Q: What does r2SCAN+rVV10 give for Ba1 N2 Sn2 Tl1 in #164?
A: The bulk modulus B0 is 46 GPa.

Task: estimate the r²SCAN result for TiCoCu2 in Pmmn.
Answer: bulk modulus B0 167 GPa

Task: estimate the r²SCAN result for B25 Rh4 Zr11 in #164.
Answer: bulk modulus B0 240 GPa

Q: What does r2SCAN+rVV10 give for Cd1 Hg1 Pd4 Te12 in #2?
A: The bulk modulus B0 is 59 GPa.

Task: estimate the r2SCAN+rVV10 result for Cs1 Sc2 Se4 in #166.
Answer: bulk modulus B0 29 GPa

Q: What does r²SCAN give for Hg1 Ir2 Se4 in #10?
A: The bulk modulus B0 is 40 GPa.

Task: estimate the r2SCAN+rVV10 result for As3 Ge3 K1 in #12.
Answer: bulk modulus B0 19 GPa

Q: What does r2SCAN+D4 give for Lu2 S6 Ta1 in #162?
A: The bulk modulus B0 is 36 GPa.